We ran DFT-r2SCAN on ScIr3B (space group Pm-3m, #221) and found that its theoretical band gap with SOC is 0.00 eV.